Calculated properties

Formula; Space group; Case; Functional; Result
monocalcium aluminate(0 1 0) surface; P2₁/m; 9.4-Å-thick slab; revTPSS; theoretical smallest direct gap 4.181 eV
MgAgInSe3; Cm; -; r²SCAN; B0 50 GPa
double perovskite IrZnLa₂O₆(0 1 0) surface; -; 8.6-Å-thick slab; HSE06; specific surface energy 1.3 J/m²
Cd₂SeTe(0 1 0) surface; Cm; 11.1-Å-thick slab; r²SCAN; theoretical band gap 1.7 eV
AlGa₄Co₅(1 1 0) surface; P4/mmm; 8.0-Å-thick slab; r²SCAN; specific surface energy 1.8 J/m²
Ag₃Au(0 1 0) surface; C2/m; 8.6-Å-thick slab; PET-OMat-S (machine-learned potential); specific surface energy 0.9 J/m²
Bi₂Ni(1 1 0) surface; Pa3̄; 6.9-Å-thick slab; r²SCAN; theoretical band gap 0.0 eV
Ta4NbMo5; P4/mmm; -; SevenNet-0 (machine-learned potential); formation energy -0.3 eV atom⁻¹